DFT results

r2SCAN run on SrY2PdO6 (space group P21/c) finished: Pugh's ratio B/G = 2.01, longitudinal elastic wave velocity (vl) = 5.85 km s⁻¹, shear-wave speed cs = 3.20 km s⁻¹, average elastic wave velocity vm = 3.57 km s⁻¹, Debye characteristic temperature = 445 K, κL,min = 1.2 W m⁻¹ K⁻¹
r²SCAN+U run on CaLaCr2O6 (space group Pmn21) finished: Pugh's ratio B/G = 2.07, longitudinal elastic wave velocity (vl) = 7.47 km s⁻¹, shear-wave speed cs = 4.05 km s⁻¹, average elastic wave velocity vm = 4.52 km s⁻¹, Debye characteristic temperature = 602 K, κL,min = 1.7 W m⁻¹ K⁻¹
r2SCAN run on Sc4Ru2Sn5 (space group P2/m) (remark: metallic, and in good metals electrons carry most of the heat) finished: Pugh's ratio B/G = 1.84, longitudinal elastic wave velocity (vl) = 4.53 km s⁻¹, shear-wave speed cs = 2.55 km s⁻¹, average elastic wave velocity vm = 2.83 km s⁻¹, Debye characteristic temperature = 304 K, κL,min = 0.70 W m⁻¹ K⁻¹
r2SCAN run on FeNi6Pd2 (space group C2/m) (remark: metallic, and in good metals electrons carry most of the heat) finished: Pugh's ratio B/G = 2.36, longitudinal elastic wave velocity (vl) = 5.71 km s⁻¹, shear-wave speed cs = 2.97 km s⁻¹, average elastic wave velocity vm = 3.32 km s⁻¹, Debye characteristic temperature = 435 K, κL,min = 1.3 W m⁻¹ K⁻¹